Calculated properties

RPBE//rev-vdW-DF2 run on the reaction IrCl(CO)3* → IrCl(CO)2* + CO* on Ir(111) precovered with 3.9 C2H5 per nm², 1.03 nm² cell (remark: the layer rearranges into a higher form than its reference, and a lower one may exist) finished: energy of the transition state relative to the gas-phase reactant = 0.63 eV, energy of the transition state less that on the clean surface, both relative to the gas = 2.17 eV
r2SCAN run on IrSi (Pnma), dissolved Re, rich limits set by the pure elements or spontaneous vacancies, ignoring other compounds (remark: not checked against measurements) finished: equilibrium activation energy of diffusion as an interstitial, from its most stable site (Ir-rich) = 3.73 eV, equilibrium activation energy of diffusion as an interstitial, from its most stable site (Si-rich) = 5.19 eV
ωB97M-V with measured sublimation enthalpies run on reaction Rh(EtCp)(chd)(g) + 69/2 O3(g) → Rh(s) + 13 CO2(g) + 69/2 O2(g) + 17/2 H2O(g), chd: 1,3-cyclohexadiene (remark: this method missed its lab check) finished: reaction enthalpy at 298 K = -140.29 eV
ωB97M-V//ωB97X-D3(BJ) run on gas-phase dissociative ionization e⁻ + MnCp(CO)2(NH3) → Mn(CO)2(NH3)⁺ + Cp + 2 e⁻ (remark: not checked against measurements) finished: thermochemical threshold energy at 0 K = 9.18 eV
HSE06 ΔSCF on r2SCAN geometries run on monoclinic Ga2O3, H–Hf complex (H_i–Hf_Ga), charge 0, on the Ga site with 6 O at 1.94 to 2.07 Å, atom: O with 3 Ga at 1.87 to 1.88 Å, 2.3 Å from the defect (remark: such values missed their lab check) finished: core-level O 1s binding-energy shift (relative to the same site in the perfect crystal) = -0.49 eV, core-level O 1s binding-energy shift (relative to the mean over O's sites in the perfect crystal) = -0.36 eV
r2SCAN run on interstitial H near the interface of orthorhombic HfO2(100) on amorphous SiO2, 4.0 Å into the orthorhombic HfO2 from interface 2, bonded to 1 O at charge +1, bonded to 3 Hf at charge -1 (remark: one site in one model; the H stays a proton, with its electrons on the stack's own atoms; the same calculation in HSE06 missed its lab check) finished: effective correlation energy U (charge 0) = -2.44 eV
a mean-field microkinetic model on optB88-vdW//rev-vdW-DF2 (worse than guessing on published processes) run on thermal ALD of Cu on Cu(111) from Cu(hfac)(cod), then SiH4, doses: 10 Pa for 2 s then 100 Pa for 10 s, with 5 s purges, cod: 1,5-cyclooctadiene, hfac: hexafluoroacetylacetonate (remark: this model missed its lab check; the precursor already loosens a ligand as it lands; the model has no sink for the precursor's carbon, so any that stays limits growth; no growth of Cu, with solid C favoured; that may be false, as this functional puts deposition too far uphill) finished: net Cu growth per cycle (300 °C) = 0.00 atoms/nm², net Cu growth per cycle (400 °C) = 0.00 atoms/nm²
r2SCAN run on gallium zinc oxide (amorphous, 1 Ga per 5 Zn), O atom (bonded to 4 Zn; 3.82 Å from the defect) at interstitial H (charge +1; as a hydroxyl; nearest metals Zn at 2.3 Å, Zn at 2.5 Å, Zn at 2.5 Å, Zn at 2.6 Å and Zn at 2.7 Å) (remark: not checked against measurements; a learned potential made the glass; without the cell's charged background, about 0.2 eV higher per unit of positive charge; with the core hole its sign may differ) finished: initial-state O 1s binding-energy shift (relative to its element's mean in the defect-free film) = 0.09 eV, initial-state O 1s binding-energy shift (relative to the same atom without the defect) = 0.14 eV